Calculated properties

hydrogen interstitial (H_i) in amorphous In-Ti oxide with In:Ti = 5:1 (charge -1, H bonded to an O whose In neighbours lie at 2.09 and 2.13 Å, next O at 1.72 Å from the H) was studied in DFT (r2SCAN) (remark: a learned potential made the glass; this method's wavenumbers just missed their lab check), where its harmonic O-H stretching frequency equals 3234 cm-1, its O-H bond length equals 0.987 Å and its H Bader charge equals 0.62 e.
Within DFT (r2SCAN), an excess K atom in non-crystalline TaC (inserted into the largest voids, then relaxed, average over sites) (remark: this method missed its lab check; a learned potential made the glass; the glass settled further at some sites; other atoms move most in some hops; single hops understate the barrier to diffusion) is found to have a minimum migration energy for one hop of 2.31 eV.
the gas-phase formation of Ti(CH₃)₄ and Al(CH₃)₂F from Ti(CH₃)₃F and Al(CH₃)₃ via ligand exchange was studied in CCSD(T)//ωB97X-D3(BJ) (remark: not checked against measurements), where its molar reaction enthalpy ΔrH at T = 298 K equals 26.7 kJ/mol.
Within HSE06 on r²SCAN+rVV10 geometries, tetragonal HfO₂:Ba,W (P42/nmc, 6.25% Ba and 6.25% W relative to all cations) (0 GPa, Hf₂₈Ba₂W₂O₆₄ quasirandom supercell, single configuration) (remark: not checked against measurements; the tetragonal cell is distorted, and is tetragonal only on average) is found to have a calculated Eg (counting any defect levels) of 4.24 eV.
An O atom (neighbours Ga at 1.85 Å (which has 4 O), Ga at 1.89 Å (4 O), In at 2.13 Å (5 O); 2.38 Å from the defect) at an O vacancy (charge +2; the missing O was bonded to 1 In and 2 Ga; nearest metals Ga at 1.9 Å, In at 2.2 Å, Ga at 2.3 Å, Ga at 3.2 Å and Ga at 3.3 Å) in non-crystalline In-Ga oxide of metal composition In:Ga = 1:5 was studied in LAK with a full core hole on r²SCAN geometries (remark: such values missed their lab check; a learned potential made the glass), where its O K-edge XANES onset shift (same atom, with defect minus without) equals 0.04 eV and its O K-edge XAS centroid shift vs. the same atom in the defect-free structure equals -0.47 eV.
Within dielectric-dependent range-separated hybrid r²SCAN, Ta on W's site in free-standing monolayer WS2 (2H) under 4% biaxial tension (remark: depends on the cell's size; a charge is only barely stable; such values missed their lab check) is found to have an E(+/0) - E_VBM of 0.07 eV, an E_CBM - E(+/0) of 1.84 eV and a charge-state transition energy E(+1/0) on the absolute vacuum scale of -6.10 eV.
polar orthorhombic (Pca21) Hf0.5Zr0.5O2 with Sc on 3.12% of the cation sites and F on 1.56% of the anion sites (stress-free, one quasi-random Zr16Hf15ScO63F cell, lowest unconstrained path found for polarization reversal in 32 formula units) was studied in DFT (PBEsol) (remark: not checked against measurements), where its polarization switching barrier equals 54.6 meV per formula unit.
Within RPBE//rev-vdW-DF2, the SiCl₂/Rh(100) adsorption system (remark: the same calculation in rev-vdW-DF2 missed its lab check; some starts fell apart, so it may be short-lived) is found to have an adsorption energy (negative values indicate binding) of -2.64 eV and a formation energy referenced to gas-phase HCl, SiH₄ and H₂ of -2.72 eV.
Within r²SCAN+rVV10, an O dangling bond (backed by three Hf) with added H near the interface of amorphous HfO2 on monolayer MoS2 (within non-crystalline HfO₂, 1.5 Å from interface no. 2) (remark: one site in one model; shallow levels aren't counted; a lower structure may be missing) is found to have a lowest-energy charge state throughout the monolayer MoS₂ gap of 0.00 e.
substitutional Sb on the Zr site in amorphous Ni₅₀Zr₅₀ (site-averaged) was studied in DFT (r2SCAN) (remark: a learned potential made the glass), where its net Bader charge of Sb equals -0.69 e, its Sb Bader volume equals 23.8 Å3, its local magnetic moment of Sb equals 0 μB and its nearest-neighbour distance from Sb equals 2.57 Å.
Within r²SCAN+rVV10, P42/nmc tetragonal ZrO₂, Pr on 18.8% of cation sites, compensating O vacancies on 4.69% of O sites (0 GPa, Zr₂₆Pr₆O₆₁ quasirandom supercell, single configuration) (remark: this method missed its lab check; the tetragonal cell is distorted, and is tetragonal only on average; nearer to cubic than to tetragonal) is found to have an energy relative to the monoclinic phase of -100.8 meV per formula unit.
Within r²SCAN on HSE06 geometries, an Au interstitial (Auᵢ) in α-alumina (R-3c, no. 167) (charge 0, spin 1/2, about C1 symmetry, nucleus: Al with 5 O at 1.77 to 1.99 Å, 2.41 Å from the atom with the most spin) (remark: this charge is never the stable one; the isotropic part lacks core polarization) is found to have an isotropic ²⁷Al HFCC of 64.0 MHz and a ²⁷Al anisotropic hyperfine constant b (A∥ = a + 2b) of 4.51 MHz.
the reaction Ir(CH2CHCHCH2)(Cp)* → Ir(Cp)* + CH2CHCHCH2* on Ir(211) precovered with 1.6 (Cp) per nm² (supercell area of 1.82 nm²) was studied in harmonic transition-state theory on r²SCAN+rVV10//rev-vdW-DF2 (remark: the same calculation in rev-vdW-DF2 missed its lab check on clean surfaces' barriers; the barrier may be too high, as the path starts above the reactants' lowest state; may be too fast, as any rise to the separated fragments isn't counted), where its log10 of the rate constant of the forward reaction in s⁻¹ at 200 °C equals 4.6, its log10 of the rate constant of the forward reaction in s⁻¹ at 300 °C equals 6.0, its log10 of the rate constant of the forward reaction in s⁻¹ at 400 °C equals 7.0 and its decadic logarithm of the reactive sticking coefficient at 300 °C in the absence of blocking by the layer equals 0.0.
Within rev-vdW-DF2, adsorbed N on the stepped (321) face of Mo (3 N* per cell, areal density 5.4 nm⁻², weakest-binding N at its minimum-energy site, other N* staying adsorbed) is found to have a largest atomic displacement in the host lattice caused by all the cell's nitrogen atoms together of 0.46 Å and a host deformation energy E_def (per cell, all N atoms combined) of 1.15 eV.
the reaction Al(N(CH3)2)3* → Al(N(CH3)2)2* + N(CH3)2* on Al-terminated θ-CuAl2(001) precovered with 21.9 Cu per nm² (1.83 nm² cell) was studied in harmonic transition-state theory on optB88-vdW//rev-vdW-DF2 (remark: the same calculation in rev-vdW-DF2 missed its lab check on clean surfaces' barriers; the surface itself rearranges; the layer has a lower arrangement that the search missed; the layer rearranges into a lower form than its reference; the layer is metastable; may be too fast, as any rise to the separated fragments isn't counted), where its log10 of the rate constant of the forward reaction in s⁻¹ at 200 °C equals 5.1, its log10 of the rate constant of the forward reaction in s⁻¹ at 300 °C equals 6.5 and its log10 of the rate constant of the forward reaction in s⁻¹ at 400 °C equals 7.5.
InAlP2 (P-4m2) with Zn on 3.12% of the In sites (3.4×10²⁰ cm⁻³) (ordered alloy, periodic array of neutral dopants, at the undoped r2SCAN lattice, no spin-orbit coupling) was studied in DFT (r2SCAN) (remark: not checked against measurements), where its root-mean-square matrix element for hole scattering by dopants, multiplied by the cell volume, at wavevector transfer 0.48 Å⁻¹ and 0.17 eV from the band edge equals 120 eV Å³.
A C atom (bonded to H and 2 C, and to 3 W of the surface) of intact adsorbed Pt(MeCp)Me3 on pristine tungsten (110) substrate (surface concentration Γ = 0.88 nm⁻²) was studied in r²SCAN ΔSCF on r²SCAN+rVV10 geometries (remark: its lab check passed, but had no case like this; partly dissociated, with a bond stretched by over 18%; at best metastable, as a reacted form is lower), where its C 1s binding energy (referenced to the Fermi level, calibrated to one measured line) equals 284.51 eV.
Within hybrid DFT (HSE06), interstitial O near the interface of Al2O3 on cation-terminated In0.5Ga0.5As(001) (0.7 Å into the In0.5Ga0.5As from interface 2, the lower cation-terminated (001) face of In0.5Ga0.5As against Al2O3, bonded to 1 Al + 1 Ga + 1 In at charge 0, bonded to 1 Al + 1 Ga at charge -2) (remark: one site in one model; a metastable level; the defect moves or rebonds away from this site; not converged with the cell's size; this method missed its lab check; includes rebonding) is found to have a 1D configuration coordinate offset ΔQ, charge states -1/-2 of 22.2 amu^½ Å.
Within r²SCAN+rVV10, a gain peak (mostly the O-H stretch of hydrogen-bonded OH bonded to Ga) in the infrared difference spectrum (after less before, reacting groups only, field normal to the surface, 20 cm-1 line width) of the step O-SnMe3* + H2O → O-SnMe2(OH)* + CH4 (earlier: SnMe4 binds at O-H and loses Me as CH4) on a-InGaZnO₄ (6.9 OH/nm²) (1.2 nm² surface cell) (remark: such values missed their lab check in r2SCAN+rVV10; one small patch, and a learned potential made the glass; the product may have lower forms) is found to have a harmonic vibrational wavenumber ν̃ of 3495 cm-1.
Mg+Ta co-substituted rocksalt GaN (cation-site fractions: 8.33% Mg, 4.17% Ta) (0 GPa, Ga₄₂Mg₄Ta₂N₄₈ quasirandom supercell, single configuration) was studied in DFT-LDA (remark: the same calculation in r2SCAN+rVV10 missed its lab check), where its energy referenced to the wurtzite polymorph equals 693.3 meV per formula unit.
Within DFT (r2SCAN), a Ga atom (bonded to 4 O; 3.39 Å from the defect) at an O vacancy holding one H (charge +1; as H on metal; the missing O was bonded to 2 Ga and 1 Zn; nearest metals Ga at 1.7 Å, Zn at 2.1 Å, Ga at 2.8 Å, Zn at 2.9 Å and In at 3.4 Å) in amorphous In-Ga-Zn oxide (In:Ga:Zn = 2:1:2) (remark: such values missed their lab check; a learned potential made the glass; includes a lasting rearrangement of the glass) is found to have a gallium-71 quadrupolar coupling C_Q of -16.5 MHz and an EFG asymmetry parameter η of 0.48.
A free-standing 1.49 nm diameter [10-10] nanowire of WC (P-6m2) (84 atoms per repeat, as W42C42) was studied in DFT (r2SCAN) (remark: this method missed its lab check on elements' work functions; magnetic here, unlike the bulk, perhaps spuriously), where its electron work function equals 4.37 eV.
a single Al adatom at a B-type step on Al(111) with Ag in every other edge site was studied in DFT (PBEsol) (remark: the adatom is metastable, as it's lower once it enters or rearranges the surface; the added element's arrangement is assumed), where its E_step − E_terrace (adatom at the lower step edge) equals -0.659 eV.
Within r²SCAN+rVV10//rev-vdW-DF2, SiH3OC(CH3)(CHC(CH3)(O)) adsorbed on Ni/Si-terminated NiSi(010) (axes b < a < c) (remark: the same calculation in rev-vdW-DF2 missed its lab check on binding energies; a lower, chelated state may have been missed) is found to have an adsorption Gibbs free energy ΔG_ads(T, p) at T = 200 °C and p = 10 Pa, harmonic approximation of -2.11 eV, an adsorption Gibbs free energy ΔG_ads(T, p) at T = 300 °C and p = 10 Pa, harmonic approximation of -1.76 eV and an adsorption Gibbs free energy ΔG_ads(T, p) at T = 400 °C and p = 10 Pa, harmonic approximation of -1.40 eV.
gaseous MoCp2(NH2) (name: amidobis(cyclopentadienyl)molybdenum) was studied in binary-encounter-Bethe (BEB) theory on G0W0 levels//ωB97X-D3(BJ) (remark: not checked against measurements), where its peak electron-impact TICS equals 36.0 Å² and its position of the maximum in the electron ionisation cross-section equals 68 eV.
A Pt atom occupying an Au lattice site (Pt_Au) in cubic purple plague (AuAl₂) (Fm-3m, no. 225) (chemical-potential range limited by precipitation of the pure elements or by vacancies forming spontaneously, without other compounds as competing phases) was studied in PBEsol on r²SCAN geometries (remark: not checked against measurements), where its dissolution energy of Pt from bulk Pt (Au-rich) equals -1.40 eV and its dissolution energy of Pt from bulk Pt (Al-rich) equals -2.75 eV.
Within HSE06-D3(BJ)//r²SCAN+rVV10 with a ωB97M-V cluster correction, the etch step (*O)SiF3 + SF4(g) → *OSF3 + SiF4(g) (SF4 breaking the last Si-O back bond; once the site has reacted with 1 HF) on α-quartz SiO₂(0001) with a geminal silanol density of 9.7 nm⁻² (cell area 1.44 nm²) (remark: not checked against measurements) is found to have an energy of adsorption before reaction (negative = favourable) of -0.26 eV, a net energy change from isolated reactants to isolated products of 0.58 eV and a reaction energy from separated reactants to adsorbed products of 0.56 eV.
An O atom (neighbours In at 2.08 Å (which has 6 O), In at 2.09 Å (5 O), In at 2.17 Å (5 O); 2.35 Å from the defect) at interstitial H (charge -1; as H on metal; nearest metals Zn at 1.7 Å, In at 1.9 Å, In at 2.3 Å, In at 3.1 Å and In at 3.4 Å) in non-crystalline In-Zn oxide of metal composition In:Zn = 5:1 was studied in HSE06 on r²SCAN geometries (remark: such values missed their lab check; a learned potential made the glass; usually not the lowest form at this charge; the sign means little, as η is near 1), where its oxygen-17 quadrupolar coupling C_Q equals 2.83 MHz and its EFG asymmetry parameter η equals 0.97.
Y on Hf's site next to interstitial Li in monoclinic HfO2 (P21/c) (charge +1, spin 1/2, about C1 symmetry, nucleus: O with 3 Hf at 2.04 to 2.18 Å, 2.65 Å from the atom with the most spin) was studied in hybrid DFT (HSE06) (remark: a lower, rearranged state exists), where its isotropic part of the ¹⁷O hyperfine tensor equals -14.8 MHz, its A_dip(¹⁷O) (A∥ = A_iso + 2A_dip) equals -16.1 MHz, its ¹⁷O NQCC equals -1.69 MHz, its EFG asymmetry parameter η equals 0.40, its N↑ − N↓ in the atom's Voronoi cell equals 0.093 electrons and its net s-electron spin within the atom's projector augmented-wave sphere equals 0.003 electrons.
Within DFT (r2SCAN), an N vacancy with 2 H atoms added near the interface between Si₃N₄ and the polar faces of GaN (1.4 Å from the Si₃N₄/Ga-face GaN(0001) interface (interface 1), on the GaN side) (remark: one site in one model; the passivant doesn't stay bonded at the defect; its depth differs with its charge; this method missed its lab check) is found to have a N–H interatomic distance, q = +3 of 1.027 Å, a harmonic N-H stretch wavenumber, charge state +3 of 3345 cm-1, an anharmonic N-H stretch wavenumber, charge state +3 of 3181 cm-1, a harmonic N-D stretch wavenumber at charge state +3 of 2444 cm-1 and a N-D local vibrational mode (LVM) frequency with anharmonic correction, charge state +3 of 2356 cm-1.
Within r²SCAN+rVV10//rev-vdW-DF2, Ru(dmbd)(CO)₃(ads) → Ru(CO)₃(ads) + dmbd(ads) on Ru(10-15) bearing 5.9 NH per square nanometre (1.69 nm² cell, dmbd: 2,3-dimethylbutadiene) (remark: the same calculation in rev-vdW-DF2 missed its lab check on clean surfaces' barriers; the layer rearranges into a higher form than its reference, and a lower one may exist; the search may have missed a lower arrangement of the layer; the clean surface was searched harder than the layer) is found to have a change in apparent activation energy relative to the clean surface, both measured from the gas phase of 2.32 eV.
Within PBEsol on r²SCAN geometries, an excess Bi atom in non-crystalline NbN (inserted into the largest voids, then relaxed, average over sites) (remark: not checked against measurements; a learned potential made the glass; the glass settled further at some sites) is found to have a solution energy referenced to bulk Bi of 2.22 eV.